First-principles data

At the DFT-r2SCAN level, an O atom (bonded to 4 Zn; 3.16 Å from the defect) at an O vacancy holding one H (charge -1; as H on metal; the missing O was bonded to 4 Zn; nearest metals Zn at 1.8 Å, Zn at 1.8 Å, Zn at 2.0 Å, Zn at 2.2 Å and Ga at 3.1 Å) in a-GaZnO (Ga:Zn = 1:2) (remark: such values missed their lab check; a learned potential made the glass; it may ionize in a larger cell; metals trap two of the electrons, and in HSE06 such forms are almost never as stable as charge +1) shows a ¹⁷O QCC (C_Q) of -2.55 MHz and an asymmetry parameter of the nuclear quadrupole interaction of 0.16.
At the LAK on r²SCAN geometries level, an O atom (bonded to 1 In and 2 Ga; 2.96 Å from the defect) at an O vacancy holding two H (charge +2; as one H on metal and a hydroxyl; the missing O was bonded to 1 In and 2 Ga; nearest metals Ga at 1.9 Å, In at 1.9 Å, Ga at 3.1 Å, Ga at 3.2 Å and Ga at 3.6 Å) in amorphous In-Ga-Zn-O (In:Ga:Zn = 2:3:1) (remark: such values missed their lab check; a learned potential made the glass; includes a lasting rearrangement of the glass) shows a ¹⁷O QCC (C_Q) of 5.44 MHz.
At the LAK on r²SCAN geometries level, an O atom (bonded to 1 In and 2 Ga; 2.60 Å from the defect) at an O vacancy (charge +2; the missing O was bonded to 3 Ga; nearest metals Ga at 2.0 Å, Ga at 2.1 Å, Ga at 2.2 Å, In at 3.2 Å and Ga at 3.7 Å) in a-InGaO (In:Ga = 1:2) (remark: such values missed their lab check; a learned potential made the glass; includes a lasting rearrangement of the glass) shows a ¹⁷O QCC (C_Q) of 5.16 MHz.
At the DFT-r2SCAN level, an O atom (bonded to 3 Ga; 3.50 Å from the defect) at an O vacancy (charge 0; the missing O was bonded to 2 Ga and 2 Zn; nearest metals Zn at 2.1 Å, Ga at 2.2 Å, Ga at 2.2 Å, Zn at 2.3 Å and Ga at 3.5 Å) in a-GaZnO (Ga:Zn = 2:1) (remark: such values missed their lab check; a learned potential made the glass) shows a ¹⁷O QCC (C_Q) of 6.41 MHz and an asymmetry parameter of the nuclear quadrupole interaction of 0.13.